1. Mg3ZnTe4 (P-43m), Te on Zn's site: r2SCAN+rVV10 with HSE06 band edges (1−/2−) double acceptor level above the valence band 1.91 eV, (1−/2−) double acceptor level below the conduction band 0.91 eV
2. RuZn3 (I4/mmm), (114) surface, ending in RuZn3 over RuZn3: r2SCAN workfunction 4.7 eV